## La₂MoO₆ (P3̄m1, #164)
r2SCAN meta-GGA results
magnetic moment per atom: 0.00 μB/atom

## CaCu3Tc4O12 (Im-3)
r2SCAN+U results
remark: the magnetic order is undecided
magnetic moment per atom: 0.00 μB/atom

## Li5Mn7O16 (Pnnm)
r2SCAN+U results
magnetic moment per atom: 0.79 μB/atom

## Cs₄Ag₂VPS₈ (P1, #1)
HSE06 hybrid DFT results
magnetic moment per atom: 0.00 μB/atom

## Mg₄Mn₃Ga₃ (R3, #146)
r2SCAN meta-GGA results
magnetic moment per atom: 0.29 μB/atom

## BiCo2GaO5 (Cmcm)
r2SCAN+U+rVV10 results
magnetic moment per atom: 0.00 μB/atom

## Na₃FeAs₂ (Ibam, #72)
r2SCAN meta-GGA results
magnetic moment per atom: 0.00 μB/atom

## LaI2 (I4/mmm)
r2SCAN meta-GGA results
magnetic moment per atom: 0.00 μB/atom

## Gd₂MgO₄ (Pbam, #55)
r2SCAN meta-GGA results
magnetic moment per atom: 0.00 μB/atom

## Ti₆Mo₂Ge (R3̄, #148)
r2SCAN meta-GGA results
remark: the magnetic order is undecided
magnetic moment per atom: 0.34 μB/atom

## AcRuO₃ (Pm3̄m, #221)
r2SCAN meta-GGA results
remark: the magnetic order is undecided
magnetic moment per atom: 0.00 μB/atom

## Sr₂Mn₂OSe₂F₂ (I4/mmm, #139)
r2SCAN meta-GGA results
magnetic moment per atom: 0.00 μB/atom

## HfZr3Re6Zn2 (P3m1)
r2SCAN meta-GGA results
remark: the magnetic order is undecided
magnetic moment per atom: 0.02 μB/atom

## ordered Zr₀.₅Ti₀.₅CrSn₀.₅Ge₀.₅ (Pmc2₁, #26)
r2SCAN meta-GGA results
magnetic moment per atom: 0.07 μB/atom

## Hf₂VN₄ (P1̄, #2)
r2SCAN meta-GGA results
remark: the magnetic order is undecided
magnetic moment per atom: 0.00 μB/atom

## LuNiO₂ (I4₁/amd, #141)
r2SCAN+U results
magnetic moment per atom: 0.00 μB/atom